DFT results

r2SCAN+rVV10 run on atomic argon (one atom) on free-standing pristine ML 1H-WSe2 (remark: r2SCAN+rVV10 missed its lab check on the few such cases measured; bonds of the sheet break open; new bonds form within the sheet; assumes that the spin changes freely) finished: translocation barrier measured from the physisorption minimum = 10.18 eV, ΔE‡ (in-pore well → highest point of the path through) = 0.032 eV
rev-vdW-DF2 on r2SCAN+rVV10 geometries run on one Ar atom on free-standing graphene with a trivacancy (remark: r2SCAN+rVV10 missed its lab check on the few such cases measured; assumes that the spin changes freely; partly strain, at r2SCAN+rVV10's lattice constant) finished: translocation barrier measured from the physisorption minimum = 4.72 eV